crystal & space group & system & theory & remark & result \\
\hline
β-Si$_3$N$_4$ & P6$_3$/m & $\mathrm{Hf_{Si}}$-$\mathrm{O_{i}}$ pair, net spin moment: 0 μB for charge 0, 1 μB for charge -1 & DD-r2SCAN & a lower electronic state was found; one charge is never the lowest (negative U); such values missed their lab check & vertical emission energy if radiative (electron capture at charge 0) 0.76 eV; vertical photoionization energy (electron release from charge -1) 6.71 eV; vertical emission energy if radiative (hole capture at charge -1) 0.24 eV; vertical photoionization energy (hole release from charge 0) 6.19 eV \\
4H-SiC & - & $\mathrm{Si_{C}}$-$\mathrm{V_{C}}$ pair, hk configuration on the C sublattice, M = 1 μB (q = +1) and 0 μB (q = 0), metastable geometry in the +1 charge state & DD-r2SCAN & such values missed their lab check & vertical emission energy if radiative (electron capture at charge +1) 1.43 eV; vertical photoionization energy (electron release from charge 0) 2.62 eV; vertical emission energy if radiative (hole capture at charge 0) 0.89 eV; vertical photoionization energy (hole release from charge +1) 2.07 eV \\
monoclinic HfO$_2$ & - & $\mathrm{H_{i}}$-$\mathrm{O_{i}}$ pair, net spin moment: 1 μB for charge -2, 0 μB for charge -3, metastable defect configuration for charge -3 & DD-r2SCAN & one charge is never the lowest (negative U); the pair isn't bound at some charges; the host also self-traps holes; such values missed their lab check & vertical emission energy if radiative (hole capture at charge -3) 1.30 eV \\
anatase TiO2 & I41/amd & Fe on Ti's site, net spin 3 μB at charge +1 and 4 μB at charge 0 & HISS & the same atoms are lower as another defect; such values missed their lab check & vertical emission energy if radiative (electron capture at charge +1) 2.23 eV; vertical photoionization energy (electron release from charge 0) 4.42 eV \\
alpha-quartz SiO2 & P3221 & Al on Si's site next to Zr on Si's site, net spin 2 μB at charge +1 and 1 μB at charge 0, in a metastable form at charge 0 & DFT-r2SCAN & it has rearranged away from the named sites; the same atoms are lower as another defect; one charge would lose its carrier to a band; such energies were too low in their lab check & vertical emission energy if radiative (electron capture at charge +1) 4.42 eV; vertical photoionization energy (hole release from charge +1) 2.18 eV \\
Si & - & $\mathrm{Ge_{Si}}$-$\mathrm{Se_{Si}}$ pair, net spin moment: 1 μB for charge +1, 0 μB for charge 0 & DD-r2SCAN & such values missed their lab check & vertical emission energy if radiative (electron capture at charge +1) 0.25 eV; vertical photoionization energy (electron release from charge 0) 0.29 eV; vertical emission energy if radiative (hole capture at charge 0) 0.86 eV; vertical photoionization energy (hole release from charge +1) 0.89 eV \\
cubic Sc$_2$O$_3$ & - & $\mathrm{N_{O}}$ center, net spin moment: 0 μB for charge +1, 1 μB for charge 0 & DD-r2SCAN & a lower electronic state was found; such values missed their lab check & vertical emission energy if radiative (electron capture at charge +1) 0.43 eV; vertical photoionization energy (hole release from charge +1) 6.28 eV \\
monoclinic ZrO$_2$ & P2$_1$/c & $\mathrm{C_{i}}$ center, net spin moment: 0 μB for charge +4, 1 μB for charge +3, metastable defect configuration for charge +4 & DFT-r2SCAN & one charge is never the lowest (negative U); such energies were too low in their lab check & vertical emission energy if radiative (electron capture at charge +4) 0.51 eV \\
sapphire (Al$_2$O$_3$) & - & $\mathrm{Mo_{i}}$ center, net spin moment: 2 μB for charge +4, 3 μB for charge +3 & DD-r2SCAN & the same atoms are lower as another defect; an unsure charge correction; such values missed their lab check & vertical emission energy if radiative (electron capture at charge +4) 6.65 eV; vertical photoionization energy (electron release from charge +3) 9.09 eV; vertical emission energy if radiative (hole capture at charge +3) 1.06 eV; vertical photoionization energy (hole release from charge +4) 3.50 eV \\
HfZrO4 & Pc & Mg on Hf's site next to interstitial H, net spin 1 μB at charge 0 and 0 μB at charge -1, in a metastable form at charge 0 & HISS & one charge is never the lowest (negative U); such values missed their lab check & vertical emission energy if radiative (electron capture at charge 0) 3.43 eV \\
sinoite (Si$_2$N$_2$O) & - & $\mathrm{P_{Si}}$ center, net spin moment: 1 μB for charge 0, 0 μB for charge -1 & HISS & one charge is never the lowest (negative U); it has rearranged away from the named sites; such values missed their lab check & vertical emission energy if radiative (electron capture at charge 0) 0.19 eV; vertical photoionization energy (electron release from charge -1) 5.67 eV; vertical emission energy if radiative (hole capture at charge -1) 1.76 eV; vertical photoionization energy (hole release from charge 0) 7.24 eV \\